Computed values

| crystal | symmetry | case | functional | remark | result |
|---|---|---|---|---|---|
| SrNiAuZn2 | Cmcm | - | r2SCAN+rVV10 | doubtful | density of states N(E) averaged over approximately EF ± 0.2 eV 0.519 states/eV per atom |
| CdMoN2 | P63mc | fixed ZnMoN2 cell | LDA | - | density of states N(E) averaged over approximately EF ± 0.2 eV 0.060 states/eV per atom |
| A15 V3Au | - | (110) in-plane biaxial strain of +1.6% | AM05 | - | density of states N(E) averaged over approximately EF ± 0.2 eV 1.787 states/eV per atom |
| Heusler MgNi2In | - | - | PBEsol | - | density of states N(E) averaged over approximately EF ± 0.2 eV 0.597 states/eV per atom; average Fermi velocity 5.698 10⁵ m/s; Drude plasma energy ħω_p averaged over directions 6.633 eV; product of resistivity and electron mean free path, averaged over directions 7.470 10⁻¹⁶ Ω m² |
| MgZr3N | Pmmm | (100) plane strained biaxially by -3.6%, remaining dimensions unchanged | r2SCAN+SOC | - | density of states N(E) averaged over approximately EF ± 0.2 eV 0.486 states/eV per atom; elastic strain energy 45.99 meV atom⁻¹; average in-plane stress (tensile positive) -11.70 GPa |
| NbRh3Ga2 | P4/mmm | fixed VRh3Ga2 cell | mBEEF | - | density of states N(E) averaged over approximately EF ± 0.2 eV 0.284 states/eV per atom |
| Zr2Sn | I4/mmm | - | mBEEF | - | density of states N(E) averaged over approximately EF ± 0.2 eV 0.590 states/eV per atom; average Fermi velocity 2.902 10⁵ m/s |
| Cu7Ge | Fm-3m | +2.25% shear strain between [110] and [001] | HSE06 | - | density of states N(E) averaged over approximately EF ± 0.2 eV 0.234 states/eV per atom; elastic strain energy 1.564 meV atom⁻¹; shear stress σs 1.742 GPa |
| Ca4AuCu | I422 | (001) in-plane biaxial strain of +2% | PBEsol | - | density of states N(E) averaged over approximately EF ± 0.2 eV 0.736 states/eV per atom; elastic strain energy 4.576 meV atom⁻¹; average in-plane stress (tensile positive) 1.208 GPa |
| SrNiLiGa | R3m | - | LDA (VWN) | - | density of states N(E) averaged over approximately EF ± 0.2 eV 0.659 states/eV per atom; average Fermi velocity 4.133 10⁵ m/s |
| SrRuP | P4/nmm | (001) in-plane biaxial strain of -0.8% | PBEsol | - | density of states N(E) averaged over approximately EF ± 0.2 eV 0.587 states/eV per atom; elastic strain energy 1.677 meV atom⁻¹; average in-plane stress (tensile positive) -1.468 GPa |
| Hf2TiC3 | I4/mmm | - | HSE06 | - | density of states N(E) averaged over approximately EF ± 0.2 eV 0.086 states/eV per atom |
| Sr2ZnAgP2 | P-6m2 | - | r2SCAN-L | - | density of states N(E) averaged over approximately EF ± 0.2 eV 0.572 states/eV per atom |
| Sr2MnO3 | Immm | -1% [010] uniaxial strain | r2SCAN+rVV10 | - | density of states N(E) averaged over approximately EF ± 0.2 eV 0.111 states/eV per atom; spin polarization P close to the Fermi level 5.03 %; maximum site-projected spin moment 3.179 Bohr magnetons |
| IrRh3 | P4/mmm | - | PBEsol | - | density of states N(E) averaged over approximately EF ± 0.2 eV 1.150 states/eV per atom; average Fermi velocity 5.006 10⁵ m/s; Drude plasma energy ħω_p averaged over directions 9.048 eV; in-plane Drude plasma frequency 9.186 eV; free-carrier plasma energy in the c direction 8.764 eV; product of resistivity and electron mean free path, averaged over directions 3.964 10⁻¹⁶ Ω m² |
| WPtCu | I4mm | - | vdW-DF3-opt1 | - | density of states N(E) averaged over approximately EF ± 0.2 eV 0.496 states/eV per atom; average Fermi velocity 4.691 10⁵ m/s |